tetragonal CeCo2Ga2 (I4/mmm, #139); DFT (PBEsol); calculated density: 8.320 g cm⁻³; average nearest-neighbor distance: 2.489 Å; cell length a: 4.047 Å; c-axis lattice parameter: 9.686 Å; ⟨d⟩ from the Co site to its 4 NNs: 2.328 Å